First-principles data

Compound & Space group & System & Method & Remark & Result \\
\hline
CaLaY2C8 & Imma, No. 74 & - & PET-OMAD-S (machine-learned potential) & - & Hill shear modulus 37.27 GPa; Young's modulus (Voigt–Reuss–Hill average) 99.51 GPa; largest normal-mode wavenumber at the simulation cell's Brillouin-zone center 1699 cm^-1; LaYC4–CaYC4 mixing energy (P4/nmm endmembers as reference) 9.909 meV/atom; VRH Poisson's ratio 0.335; longitudinal sound velocity v_l (polycrystalline) 5.926 km/s \\
Na3Ca3AlAs4 & P63mc & P substituting for As (4-fold site), 1 in 16 & r2SCAN50 & - & calculated width of the largest electronic gap close to E_F 3.659 eV; calculated electronic gap between occupied and empty levels 3.659 eV \\
ordered Sr0.8Ca0.2Te & I4/mmm, No. 139 & (1 1 0)-oriented surface, 13.1 Å slab & N12 & - & calculated minimum direct band gap 1.786 eV \\
Ta5Mo2 & I4/mmm, No. 139 & (1 0 1)-oriented surface, 9.6 Å slab & HSEsol & - & workfunction 3.87 eV \\
LiFeAl2O6 & C2/m, No. 12 & (0 1 0)-oriented surface, 8.4 Å slab & r2SCAN+rVV10 & not the ground state & highest spin magnetic moment among all atomic sites 2.528 μ_B \\
Ni12AgSn3 & P4/mmm, No. 123 & cobalt-on-nickel substitution (Co_Ni) (site 1 of 5), 8.33% Co doping & rev-vdW-DF2 & - & electronic DOS in a window of about ±0.4 eV centered on the Fermi energy 1.058 states/eV per atom; spin polarisation in the vicinity of the Fermi level -27.24 %; total magnetic moment per cell 3.236 μ_B; highest spin magnetic moment among all atomic sites 1.718 μ_B \\
BaCu3In & I4mm & - & SCAN+rVV10 & doubtful: it includes the strain energy of another functional's geometry & E_f -0.06 eV per atom \\
V2AuS4 & Imm2, No. 44 & (1 1 0)-oriented surface, 15.3 Å slab & HSE06 & doubtful: it includes the strain energy of another functional's geometry & surface energy per unit area 0.76 J/m2 \\